Calculated properties

revPBE run on Hf3GeSi2N8 [Pm] (remark: doubtful: it includes the strain energy of another functional's geometry) finished: ΔE_f = -0.76 eV/atom
PBE+D3(BJ) run on ordered InSe0.5S0.5 [#164], 2D sheet, 3 monolayers finished: cleaving energy = 0.30 J/m2
PBE run on lead metagermanate [#167], neutral antisite lead on the germanium sublattice (Pb_Ge), supercell size: 40 atoms finished: theoretical energy separation between the highest filled and lowest empty states = 0.150 eV
PBEsol run on FeB-type TiSi [Pnma], (001) surface, 5.0 Å film finished: density of states N(E) averaged over approximately E_F ± 0.2 eV = 1.256 states/eV per atom
PBE+D3(BJ) run on BaZrTe6 [#38] finished: ΔE_f = -0.71 eV/atom
PBE run on orthorhombic cobalt ditelluride (001) [#58], 5.9 Å thin film finished: γ_surf = 0.55 J/m2
LDA run on ordered K0.8Na0.2Cl (010) [#71], 6.2 Å thin film finished: IP = 6.43 eV
PBEsol run on Al2In2Sb3N [Cmm2] finished: ΔE_f = -0.06 eV/atom